First-principles data

HSE06 (relaxed in HSE06) run on N-doped amorphous Ga-Zn-O (one N_O, Ga:Zn = 1:1), at an O site originally bonded to Ga at 1.91 Å, Zn at 1.98 Å, Zn at 2.00 Å, Zn at 2.02 Å (remark: a learned potential made the glass; not checked against measurements, and a related check on crystals missed; one site in one model) finished: correlation energy U = -0.35 eV
DD-PBE0 run on interstitial O in amorphous In-Zn oxide (In:Zn = 2:1), at a site where it rests at charge 0 as a peroxide ion, with O bonded to Zn at 1.96 Å, In at 2.20 Å, In at 2.56 Å, and O bonded to Zn at 2.03 Å, In at 2.23 Å (remark: a learned potential made the glass; not checked against measurements, and a related check on crystals missed; a single hole may be bound too weakly; one site in one model) finished: correlation energy U = -0.40 eV
HISS run on interstitial H near the interface of amorphous Al2O3 on amorphous InGaZnO4, 5.2 Å into the amorphous Al2O3 from interface 2, bonded to 1 O at charge +1, bonded to 1 Al at charge -1 (remark: one site in one model; the same calculation in HSE06 missed its lab check) finished: effective correlation energy U (negative for negative-U behavior), charge state 0 = -3.77 eV
HISS run on O vacancy near the amorphous HfO₂/amorphous InGaZn₄O₇ interface, 3.1 Å into the amorphous HfO2 from interface 2, at a site bonded to 3 Hf + 1 Zn (remark: one site in one model; a nearby site is lower; a lower state of another sort isn't counted; not converged with the cell's size; a lower structure may be missing; the same calculation in HSE06 missed its lab check) finished: effective correlation energy U (negative for negative-U behavior), charge state +1 = -0.30 eV